DFT results

Q: What does ωB97M-V/SMD//B3LYP-D4 give for the transition state in the aqueous oxidation of the Si-Ge bond of SiH2(GeH3)-GeH3 (a cluster model of SiGe) by H2O2 (1 further explicit water, etchant at 1 mol/L, one-step oxidation; at this point: Si-O forms, Ge-O forms, Si-Ge breaks and O-O breaks)?
A: The Si-Ge Wiberg bond order (bond to the leaving group) is 0.96, the partial charge on the central Si from IAO population analysis is 0.39 e, the IAO charge q(Ge) of the leaving atom is 0.21 e and the Wiberg index of the developing Si···O bond is 0.18.